First-principles data

Calculations on Ti₂RuFe₂IrZn₂ (No. 115) with r2SCAN (remark: doubtful) yield a net spin moment of 0.39 μB/atom. Calculations on a (100)-oriented surface of RbCaCl₃ (No. 127) (3.7 Å slab) with HSE06 yield a conduction band minimum below the vacuum level of 1.92 eV. Calculations on a neutral H interstitial in TiTaW2 (P4mm) (32-atom cell, from the pure elements) with PET-OMat-S (machine-learned potential) yield an energy of formation of -0.56 eV. With r2SCAN, we obtain for the (100) surface of Cu5Sn (Cmmm) (7.6 Å film) a WF of 4.44 eV. With HSE06, we obtain for the (311) surface of Po (Pm-3m) (7.0 Å film) an average DOS within approximately ±0.2 eV of the Fermi level of 0.528 states/eV per atom. With PBEsol, we obtain for BeZnSn₂As₄ (No. 82) a conduction-band effective mass of 0.04 m_0. Calculations on a nitrogen-for-oxygen substitution (4-fold site) in La₂Nb₂O₅S₂ (No. 139) (N doping level: 20%) with WC yield an average DOS within approximately ±0.4 eV of the Fermi level of 0.260 states/eV per atom. Calculations on Zr₂PdGe₂ (No. 127) with BEEF-vdW yield an average DOS within approximately ±0.4 eV of the Fermi level of 0.489 states/eV per atom. With r2SCAN+SOC, we obtain for a (11-20)-oriented surface of AgGaTe₂ (No. 160) (11.1 Å slab) a surface energy σ of 0.14 J/m². With HSE06, we obtain for a (110)-oriented surface of SrCaSi (No. 216) (7.8 Å slab) a conduction band minimum below the vacuum level of 2.97 eV. With LDA, we obtain for Al₅As₃PSb (No. 8) (remark: doubtful: it includes the strain energy of another functional's geometry) an E_mix (ref. Al₅As₄Sb and Al₅P₄Sb, both Imm2) of 1.880 meV per atom. With PBEsol, we obtain for a neutral Ga-on-Au antisite (site 1 of 3) in Sr2Au4Ga3Al (P-4m2) (30-atom cell) an average DOS within approximately ±0.4 eV of the Fermi level of 0.429 states/eV per atom. With r2SCAN, we obtain for a slab cut parallel to the (10-11) plane of Ta₇Cr₆ (thickness ≈ 8 Å, W substituted for the outermost Cr) a WF of 4.17 eV. Calculations on Nb₉Pd₂₆Ge (No. 139) with HSE06 yield an average DOS within approximately ±0.4 eV of the Fermi level of 0.364 states/eV per atom. With PBEsol, we obtain for the (101) surface of Rh2NiGa3 (P4/mmm) (11.3 Å film) a surface energy σ of 2.02 J/m². With PBEsol, we obtain for Co3PtCu4 (P2/m) an average DOS within approximately ±0.4 eV of the Fermi level of 0.961 states/eV per atom, a spin polarization near the Fermi level of -58.76 % and a largest atomic spin magnetic moment of 1.755 μ_B.